SrPdAg₄ (space group P6̄m2), (101̄0) biaxial strain, ε = -3% / DFT-LDA / calculated band-gap energy: 0.00 eV